Simulation summary

With rev-vdW-DF2, we obtain for the reaction Cu(acac)2* + H* → Cu(acac)* + Hacac* on Al-terminated θ-CuAl2(001) precovered with 16.4 H per nm² (1.83 nm² cell, Hacac: acetylacetone (enol), acac: acetylacetonate) (remark: this method missed its lab check on clean surfaces' barriers; the surface itself rearranges; the layer rearranges into a higher form than its reference, and a lower one may exist; may include a further rebuilding of the surface; the clean surface was searched harder than the layer; only an estimate, as no saddle converged; it binds differently on the clean surface; the clean surface's cell may differ in width; further bonds break past the saddle) a ΔΔE_TS (covered − clean, each vs. gas phase) of 0.14 eV.

Calculations on Sn_Mg in ordered Mg0.5Zn0.5Se (P-4m2) (ordered structure, atoms exchanged with the bulk elements) with rev-vdW-DF2 with HSE06 band edges (remark: not checked against measurements) yield a formation energy ΔEf with the Fermi level at the center of the bandgap of 2.75 eV and a defect charge state q (EF at midgap) of 1 e.

With PBEsol ΔSCF on r²SCAN+rVV10 geometries, we obtain for a surface Hf atom (bonded to 6 O, and to N of the adsorbate; 1.4 Å below the adsorbate-free surface's top heavy atom; one of 2 alike) beside reacted W(NtBu)2(NMe2)2 (turned into C12H31N4OW (with OH from the slab, on Hf and O)) on hydroxylated monoclinic HfO2 (-111) facet with 2.3 terminal OH and 2.3 μ-OH groups per nm² (surface concentration Γ = 0.57 nm⁻²) (remark: its lab check passed, but had no case like this; other products may be lower; less sure for a transition metal in a compound) a Hf 4f7/2 BE shift from the substrate signal of 0.05 eV.

With DD-PBE0 on HSE06 geometries, we obtain for C on Al's site next to Ca on Al's site in α-Al2O3 (R-3c) (charge +1, spin 1/2, about C1 symmetry, nucleus: Al with 6 O at 1.80 to 2.00 Å, 1.8 Å from the atom with the most spin) (remark: a lower, rearranged state exists; the isotropic part lacks core polarization) an a_iso(²⁷Al) of -19.9 MHz and a b(²⁷Al) = (A∥ − A_iso)/2 of 1.43 MHz.

With r²SCAN molecular dynamics, we obtain for the recoil ejection of Br from the surface of surface formed when 3.4 Br atoms per nm² are added to clean Si(100) with p(2×2) dimer buckling (bromine at the very top of the slab, attached through 1 Br–Si bond, recoiling perpendicularly outward, 0 K, 1.18 nm² cell) (remark: not checked against measurements) an estimated outward kinetic energy of the ejected Br atom after a recoil of 4.746 eV of 0.00 eV, an estimated outward kinetic energy of the ejected Br atom after a recoil of 5.007 eV of 0.27 eV and an estimated outward kinetic energy of the ejected Br atom after a recoil of 5.364 eV of 0.66 eV.

Calculations on Al_Si-F_i in 4H-silicon carbide (4H structure, defect charge -1, electron spin 1/2, hexagonal silicon lattice position, roughly C1 symmetry) with PBEsol on HSE06 geometries (remark: this charge is never the stable one) yield a combined contribution of all aluminum atoms to the net spin magnetisation of 0.04 electrons, a combined contribution of all carbon atoms to the net spin magnetisation of 0.82 electrons, a combined contribution of all fluorine atoms to the net spin magnetisation of 0.06 electrons and a combined contribution of all silicon atoms to the net spin magnetisation of 0.07 electrons.

Calculations on Ga_In-V_In in bixbyite indium(III) oxide (Ia-3) (In sites: CN = 6 to O, d_avg = 2.19 Å, and CN = 6 to O, d_avg = 2.19 Å, M = 0 μB (q = -1), 1 μB (q = -2), metastable at q = -1) with DD-r²SCAN (remark: a lower electronic state was found; one charge is never the lowest (negative U); one vibration describes it poorly; the host also self-traps holes; such barriers missed their lab check, and real ones can be far lower) yield a classical hole capture barrier at charge -2 from the configuration coordinate diagram of 0.12 eV.

Calculations on the reaction N-H* + Si3H8 → N-SiH2(SiH3)* + SiH4 (first ligand exchange) on β-Si3N4(0001) with 6.0 NH2 and 6.0 NH per nm² (1.50 nm² cell) with RPBE//r²SCAN+rVV10 (remark: not checked against measurements) yield an initial-state adsorption energy ΔE_ads (negative if energetically favourable) of 0.44 eV, an energy of the separated products relative to the separated reactants of -0.08 eV, a ΔE_rxn (separated reactants → separated products, best site found) of -0.20 eV, a reaction energy ΔEr before product desorption, referenced to the separated reactants of 0.22 eV and a desorption energy of the gaseous byproduct of -0.29 eV.

With transition-state theory on r²SCAN+rVV10, we obtain for one H2O molecule in amorphous Nb2O5 (at one cell's bottleneck, in a ring of 8 Nb and 8 O atoms, centred 2.13 Å from the nearest atom of the undisturbed glass, closest contact H to O 1.68 Å) (remark: not checked against measurements; a learned potential made the glass; may hold only below about 10^-8 Pa; for the intact gas, which may also react with the glass; the energy may include a settling of the glass; a lower path may be missing; uncertain by an order of magnitude or more; a real film may be far more permeable) a decimal logarithm of the permeability P (mol m⁻¹ s⁻¹ Pa⁻¹) of that simulation cell in the dilute-gas limit at 25 °C of -17.7.

Calculations on SnO2 (P42/mnm) (rutile-type structure, in tension along [100], other stresses relaxed) with RPBE (remark: past the first instability in r2SCAN) yield a σ_true (tension, ε = 25%) of 18.2 GPa, a σ_true (tension, ε = 27.5%) of 17.9 GPa and a σ_true (tension, ε = 30%) of 17.3 GPa.

Calculations on the band of the torsion of OH bonded to Si (one mode per cell) at the reacting site after the step O-SiMe3* + SiH(NMe2)3 → O-SiH(NMe2)2* + SiMe3(NMe2) (earlier: SiMe3(NMe2) binds at O-H and loses NMe2 as HNMe2) on alpha-cristobalite SiO2 (101) surface carrying 4.9 × 10¹⁴ single silanols/cm² (cell covering 1.6 square nanometres) with rev-vdW-DF2 (remark: such values missed their lab check in r2SCAN+rVV10; the product may have lower forms) yield a harmonic wavenumber of 1005 1/cm.

With r²SCAN+rVV10, we obtain for the etch step *TiCl + HF(g) → *TiCl-F + H (on 1 O) (HF splitting its H-F bond) on chlorinated rutile TiO2(110), with 2.6 terminal Cl and 2.6 bridging Cl per nm² (1.15 nm² cell) (remark: includes the strain of a crowded layer; sensitive to the slab's thickness; the saddle covers only a later part of the step; the saddle may be that of another motion) a titanium-fluorine distance in the transition-state geometry, for the bond that forms of 2.25 Å, a r(F-H) at the TS, bond broken of 0.94 Å and a lower bound on the magnitude of the transition-state imaginary frequency of 285 1/cm.

With PBE0-D3(BJ)//ωB97X-D3(BJ), we obtain for the gas-phase ligand exchange MoCp2Cl2 + Al(CH3)3 → Mo(CH3)Cp2Cl + Al(CH3)2Cl (remark: not checked against measurements) a ΔHr(T = 298 K) of -49.3 kJ/mol.

Calculations on the gas-phase ligand exchange Ti(CH3CH(CH3)O)4 + Si2H6 → TiH(CH3CH(CH3)O)3 + CH3CH(CH3)OSiH2SiH3 with ωB97M-V//ωB97X-D3(BJ) (remark: not checked against measurements) yield a ΔHr(T = 298 K) of 65.0 kJ/mol, a Gibbs free energy of reaction at 100 °C and 1 bar of 52.6 kJ/mol, a Gibbs free energy of reaction at 200 °C and 1 bar of 49.1 kJ/mol, a Gibbs free energy of reaction at 300 °C and 1 bar of 45.5 kJ/mol and a Gibbs free energy of reaction at 400 °C and 1 bar of 41.9 kJ/mol.

With HISS, we obtain for one F atom replacing one O atom in amorphous In-Ga-Zn oxide (In:Ga:Zn atomic ratio 2:1:3) (oxygen site, original nearest neighbors: Zn 1.89 Å, In 2.05 Å, In 2.12 Å) (remark: a learned potential made the glass; not checked against measurements; one site in one model) a Fermi level, counted upwards from the conduction band minimum, at which the ion takes two electrons and parts into a neutral O vacancy and a distant ion (charge +1) of 0.78 eV.

Calculations on C2H6/RuAl(110) with mixed Al/Ru termination with optB88-vdW//rev-vdW-DF2 (remark: the same calculation in rev-vdW-DF2 missed its lab check on binding energies) yield a harmonic free energy of adsorption at 10 Pa and 200 °C of 0.62 eV, a harmonic free energy of adsorption at 10 Pa and 300 °C of 0.82 eV and a harmonic free energy of adsorption at 10 Pa and 400 °C of 1.03 eV.